1. monoclinic zirconium dioxide in P2_1/c, monoclinic, K_Zr center: G0W0 from r²SCAN + r²SCAN relaxation energies (remark: a charge may not be stable; the host's gap may be too narrow; the carriers probably lie mostly on the host's atoms; not converged with the cell's size; not checked against measurements) transition level above valence band (+1/0) 1.61 eV
2. reaction MoCp(CO)2(NO)* → MoCp(CO)2* + NO* on Mo(321) precovered with 6.6 CO per nm², simulation cell of 1.67 nm² in the surface plane: harmonic transition-state theory on rev-vdW-DF2 (remark: this method missed its lab check on clean surfaces' barriers; the saddle has no imaginary mode on a rigid slab; the layer rearranges into a higher form than its reference, and a lower one may exist; may be too fast, as any rise to the separated fragments isn't counted) log10 of the forward rate constant in s⁻¹ (200 °C) 4.0, log10 of the forward rate constant in s⁻¹ (300 °C) 5.5, log10 of the forward rate constant in s⁻¹ (400 °C) 6.7, log10 of the reaction probability per collision from the gas (300 °C, if the layer doesn't block it) 0.0
3. one P atom on free-standing monolayer 1H-MoS2 with O in place of one S of the upper face, landing site on approach from below: rev-vdW-DF2 on r²SCAN+rVV10 geometries net spin moment 1 μB
4. α-cristobalite SiO2(101) with 4.9 single silanols per nm², band of the bend of OH bonded to Si (the 2nd highest in wavenumber of 3 such; one mode per cell) at the reacting site after the step O-H* + Si(nPr)(OMe)3 → O-Si(OMe)3* + C3H8, 1.6 nm² cell: r²SCAN+rVV10 (remark: not checked against measurements; the product may have lower forms) infrared intensity (per cell, field normal to the surface) 10 km/mol
5. amorphous oxide of In and Zn in the atomic ratio 1:2, O atom (bonded to 1 In and 3 Zn; 2.54 Å from the defect) at interstitial H (charge -1; as H on metal; nearest metals In at 1.9 Å, Zn at 2.0 Å, In at 2.2 Å, In at 3.2 Å and In at 3.2 Å): r2SCAN (remark: such values missed their lab check; a learned potential made the glass; usually not the lowest form at this charge) quadrupole coupling C_Q of ¹⁷O -2.87 MHz, field-gradient asymmetry η 0.54
6. Ga vacancy near the pseudomorphic Al0.5Ga0.5N/GaN(0001) interface, GaN/Al0.5Ga0.5N, Ga-polar (0001) GaN at interface 1, 6.2 Å into GaN, 4×N coordination, EF at VBM of GaN, against α-Ga: HISS (remark: one site in one model; a broken-symmetry spin state; a hybrid's energy for a metal is a doubtful reference; not checked against measurements) formation energy (charge +1) 6.71 eV
7. amorphous In-Ga oxide (In:Ga = 1:2), O atom (neighbours Ga at 1.85 Å (which has 5 O), Ga at 1.89 Å (5 O), In at 2.28 Å (5 O)), defect-free, quenched sample 3, 1 eV broadening, energy scale calibrated to ZnO's measured peak: LAK with a full core hole on r²SCAN geometries (remark: such values missed their lab check; a learned potential made the glass) onset of the O K-edge absorption (where the cross-section reaches 0.25 Mb) 532.41 eV, centroid of the O K-edge absorption (over 528 to 548 eV) 538.81 eV, peak energy of the O K-edge absorption (1st of 4 peaks) 534.1 eV, peak energy of the O K-edge absorption (2nd of 4 peaks) 536.0 eV, peak energy of the O K-edge absorption (3rd of 4 peaks) 538.4 eV, peak energy of the O K-edge absorption (4th of 4 peaks) 544.7 eV
8. dissociation of adsorbed cyclo[CH2CH2CH2CH2CH2CH2CH2CH2] into cyclo[CH2CH2CH2CH2CH2CH2CH2CH]* and H* on Ir(100): optB88-vdW//rev-vdW-DF2 (remark: the same calculation in rev-vdW-DF2 missed its lab check) activation barrier from the adsorbed reactant 0.50 eV, energy of the transition state relative to the gas-phase reactant -0.47 eV
9. cristobalite-like GeSe2 in I-42d, interstitial Mo: HSE06 (remark: a lower state may be missing; less sure for a partly filled d or f shell; the host's gap may be too narrow; this method missed its lab check) transition level above valence band (0/-2) 1.74 eV, transition level below conduction band (0/-2) 0.70 eV, transition level above valence band (-2/-3) 1.94 eV, transition level below conduction band (-2/-3) 0.51 eV
10. gas-phase protolysis Ni(CH2CHCH2)Cp + HN(CH3)2 → Ni(N(CH3)2)Cp + CH3CHCH2: ωB97M-V//ωB97X-D3(BJ) Eckart tunneling factor at the highest transition state (100 °C, triplet path) 3.8, Eckart tunneling factor at the highest transition state (200 °C, triplet path) 2.2, Eckart tunneling factor at the highest transition state (300 °C, triplet path) 1.7, Eckart tunneling factor at the highest transition state (400 °C, triplet path) 1.5
11. the reaction AlH(CH3)2* → AlH(CH3)* + CH3* on Al-terminated RuAl(100) precovered with 6.5 CH3 per nm², 1.07 nm² cell: r²SCAN+rVV10//rev-vdW-DF2 (remark: the same calculation in rev-vdW-DF2 missed its lab check on clean surfaces' barriers; the layer rearranges into a higher form than its reference, and a lower one may exist) activation barrier from the adsorbed reactant 1.19 eV, reverse activation barrier from the separately adsorbed products 0.42 eV, energy of the transition state relative to the gas-phase reactant -0.40 eV, energy of the transition state less that on the clean surface, both relative to the gas 1.03 eV
12. amorphous oxide of In and Ga in the atomic ratio 1:5, Ga atom (bonded to 5 O; 3.54 Å from the defect) at an O vacancy (charge +2; the missing O was bonded to 1 In and 2 Ga; nearest metals Ga at 2.1 Å, In at 2.3 Å, Ga at 3.1 Å, Ga at 3.5 Å and In at 3.6 Å): HSE06 on r²SCAN geometries (remark: such values missed their lab check; a learned potential made the glass) quadrupole coupling C_Q of ⁷¹Ga 18.3 MHz
13. perovskite SrZrO3 with 1 Ga substituting for Zr and 1 H interstitial per 8 formula units, most stable configuration found, fully relaxed, P1 symmetry, pseudocubic a ≤ b ≤ c: PBEsol on r²SCAN+rVV10 geometries (remark: not checked against measurements) mean Born effective charge of Ga along a 3.83 e, mean Born effective charge of Ga along b 3.92 e, mean Born effective charge of Ga along c 3.52 e, mean Born effective charge of O along a -2.74 e, mean Born effective charge of O along b -2.72 e, mean Born effective charge of O along c -2.69 e
14. bixbyite indium(III) oxide, Rh_In center, charge +1, spin 1/2, on the In site with 6 O at a mean 2.18 Å, about Ci symmetry, nucleus: O with 4 In at 2.13 to 2.23 Å, 4.07 Å from the atom with the most spin, mean of 2 alike: HSE06 isotropic ¹⁷O hyperfine coupling a -1.64 MHz, axial ¹⁷O hyperfine coupling b (A∥ = a + 2b) -1.37 MHz, quadrupole coupling eQVzz/h of ¹⁷O -1.03 MHz, field-gradient asymmetry η 0.76, net spin on the atom (in its Voronoi cell) 0.007 electrons, net p spin on the atom (in its PAW sphere) 0.007 electrons
15. aqueous conversion of [Y(C5H7O2)(OH)(H2O)5]⁺ (square antiprismatic, singlet, ligand bound by 2 carbonyl O) to [Y(C5H7O2)(OH)(H2O)4]⁺ (pentagonal bipyramidal, singlet, ligand bound by 2 carbonyl O), balanced by liquid water; ligand, in any protonation state: acetylacetonate: ωB97M-V/SMD//B3LYP-D4 with 12 explicit outer waters and a learned potential's vibrations (remark: not checked against measurements; unsure by about 10 kJ/mol) standard Gibbs energy change at 25 °C 15.0 kJ/mol
16. 2H-aluminum nitride, Ca_Al center, charge 0, spin 1/2, about Cs symmetry, nucleus: Al with 4 N at 1.88 to 1.90 Å, 3.27 Å from the atom with the most spin: HSE06 quadrupole coupling eQVzz/h of ²⁷Al 1.80 MHz, field-gradient asymmetry η 0.88, net spin on the atom (in its Voronoi cell) -0.001 electrons